Task: estimate the DD-PBE0 on HSE06 geometries result for Sc on Hf's site next to interstitial Li in monoclinic HfO2 (P21/c) (charge +1, spin 1/2, about C1 symmetry, nucleus: O with 1 Li at 2.07 Å, 2 Hf at 2.08 to 2.16 Å and 1 Sc at 2.10 Å, 2.62 Å from the atom with the most spin).
Answer: isotropic ¹⁷O hyperfine coupling a -15.0 MHz, axial ¹⁷O hyperfine coupling b (A∥ = a + 2b) -14.8 MHz, quadrupole coupling eQVzz/h of ¹⁷O -2.15 MHz and net spin on the atom (in its Voronoi cell) 0.089 electrons

Task: estimate the r²SCAN on HSE06 geometries result for the vacancy-H pair (Vac_Al–H_i) in theta-alumina (charge 0, spin 1, on the Al site with 4 O at a mean 1.77 Å, about C1 symmetry, nucleus: O with 3 Al at 1.80 to 1.94 Å, 4.78 Å from the atom with the most spin) (remark: in a test radical the isotropic part was over 25% off the all-electron value).
Answer: isotropic ¹⁷O hyperfine coupling a -34.8 MHz and axial ¹⁷O hyperfine coupling b (A∥ = a + 2b) -35.7 MHz